DFT results

In$_2$GaAl$_3$N$_6$ (space group No. 8), (001) in-plane biaxial strain of +1.5%, no out-of-plane cell relaxation by HSE06@PBE → computed minimum direct band gap 2.406 eV
stannite Ag$_2$ZnSnS$_4$, +1.5% equibiaxial strain in (110) by DFT (PBEsol) (remark: doubtful: the gap is so narrow that the bands may be crossed or inverted) → computed minimum direct band gap 0.099 eV
β-WSi$_2$ by LAK → computed minimum direct band gap 0.935 eV
Pb3HfSn2O9 (space group P4/mmm), at 2.5 GPa by HSE06@PBE → computed minimum direct band gap 3.919 eV
marcasite FeTe$_2$ by PW91 (remark: doubtful: the gap is so narrow that the bands may be crossed or inverted) → computed minimum direct band gap 0.638 eV
Pb$_3$SnO$_4$ (space group No. 6) by DFT-LDA → computed minimum direct band gap 1.583 eV
costibite CoSbS (space group Pmn21), -3% biaxial strain in the (100) plane by DFT (r2SCAN) → computed minimum direct band gap 0.713 eV; vs experiment: unstrained CoSbS (pararammelsbergite type, Pbca): band gap 0.5 eV (thermal gap, from data above 600 K, resistivity vs temperature)
TiSnS4 (space group P3m1), -2.25% uniaxial strain along [11-20] by vdW-DF-C09 → computed minimum direct band gap 0.399 eV
HfSn$_3$O$_8$ (space group No. 12), same cell size and shape as HfTi$_3$O$_8$ by DFT (r2SCAN) → computed minimum direct band gap 3.818 eV
rock-salt MgSe (space group Fm-3m) by GW (G0W0@LDA) → computed minimum direct band gap 3.615 eV; vs experiment: MgSe (zinc blende, F-43m): band gap 4.05 eV (300 K)
Ga4P3As (space group Amm2), at 3 GPa by GW (G0W0@PBEsol) → computed minimum direct band gap 1.999 eV
AgSbSeTe (space group P3m1), +2% biaxial strain in the (0001) plane by DFT (PBE) (remark: doubtful: the gap is so narrow that the bands may be crossed or inverted) → computed minimum direct band gap 0.335 eV